[r²SCAN+D3(BJ)] ordered Hf0.5Zr0.5SnS4 (space group P2/m): threshold energy for strong absorption (10 per micrometer) = 2.046 eV, reflectance (589 nm) = 31.91 %, real part of the complex refractive index at 589 nm = 3.495, optical extinction coefficient at a wavelength of 589 nm = 0.570, real part of the complex refractive index at 193 nm = 2.594, optical extinction coefficient at a wavelength of 193 nm = 2.191
[HSE06] CaLaPTe (space group R3m): computed band gap Eg = 1.37 eV
[HSE06] CrBr2 (space group P42/mnm), (001) surface, 7.5 Å film: VBM depth below vacuum = 6.50 eV
[OFR2] cobalt aluminum boride (Co4AlB) (space group I422) (remark: doubtful: it includes the strain energy of another functional's geometry): formation energy referenced to the I4/mcm phases of Co2B and Co2Al = 122.6 meV/atom
[r²SCAN+rVV10] rhombohedral bismuth iron oxide (space group R3c), Fe-site Te, 1 out of 8: total spin moment ms of the cell = 4.002 Bohr magnetons, maximum spin magnetic moment on a single atom = 3.858 Bohr magnetons
[optB88-vdW] Ta2Nb3Ru (space group Cmmm), (010) surface, 20.4 Å film: mean density of states in a window of roughly ±0.2 eV centred on EF = 0.800 states/eV per atom
[PBEsol] Co-Pd-Ni compound Co2PdNi2, film with its surfaces parallel to the (10-11) planes, about 9 Å thick, orientation given in the ordered crystal's axes, with platinum in place of the outermost palladium: net magnetic moment μ = 1.01 μ_B/atom
[PBEsol] ordered Mg0.25Cd0.75Te (space group P-43m), Te-site S, 1 out of 16: substitutional energy = -0.51 eV
[MS1] HfNbCN (space group P3m1) (remark: doubtful: it includes the strain energy of another functional's geometry): formation energy per atom = -1.06 eV per atom
[LDA+U] Ba2Zn2O2SeTe (space group P3m1): electron effective mass = 0.21 m_e
[MACE-MPA-0 (machine-learned potential)] platinum digermanide (space group Fm-3m), (311)-oriented surface, 9.0-Å-thick slab: surface energy = 1.00 J/m^2
[PBEsol] Mg-Cu-In compound MgCu2In (space group Fm-3m): bulk modulus B = 94 GPa
[PBEsol] FePtNi2 (space group I-4m2): average volume per atom = 11.9 Å³ per atom
[HSE06] iron hafnium silicide (Fe2Hf3Si4) (space group C2/m), (010)-oriented surface, 7.8-Å-thick slab: net magnetic moment μ = 0.52 μ_B/atom
[r²SCAN+D4] MgCd2STe2 (space group P3m1), (11-20)-oriented surface, 11.0-Å-thick slab: surface energy = 0.37 J/m^2
[r2SCAN] corundum-type gallium sesquioxide, (0001)-oriented surface, 6.7-Å-thick slab: VBM depth below vacuum = 7.26 eV
[LDA] Hf-Co-Zn compound Hf3Co2Zn3 (space group P31m), neutral interstitial N atom, relative to the pure elements, supercell of 24 atoms (remark: doubtful: it includes the strain energy of another functional's geometry): formation energy = -1.42 eV
[HISS] strontium lanthanum rhodium antimonide (Sr2LaRh4Sb3) (space group C222): mean density of states in a window of roughly ±0.4 eV centred on EF = 0.442 states/eV per atom
[r2SCAN] Ba-La-Ag compound Ba2LaAg6 (space group P6/mmm), (10-10)-oriented surface, 14.4-Å-thick slab: vacuum work function = 2.86 eV
[r2SCAN] nickel iron selenide (NiFe2Se4) (space group C2/m), (001)-oriented surface, 10.4-Å-thick slab (remark: doubtful: it includes the strain energy of another functional's geometry): surface energy = 0.84 J/m^2
[r2SCAN] Sr3SSe2 (space group P-3m1), (11-20) surface, 10.8 Å film: VBM depth below vacuum = 4.19 eV
[PBEsol] Y5Ru2Ga (space group Fmmm), Cd substituting for Ga, 1 in 4: mean density of states in a window of roughly ±0.4 eV centred on EF = 0.765 states/eV per atom
[HSE06] molybdenum silicide (Mo3Si4) (space group I4/mmm), neutral Mo vacancy defect (14-fold site), 35-atom supercell, Si-rich conditions (remark: doubtful: it includes the strain energy of another functional's geometry): formation energy = 2.50 eV
[HSE06] dimagnesium silicate (space group Cmc2_1), Mg-site Zn (4-fold site), 1 out of 12 (remark: doubtful: a label or description may not fit the structure that was computed): ⟨d⟩ from the doped site to its 4 NNs = 2.051 Å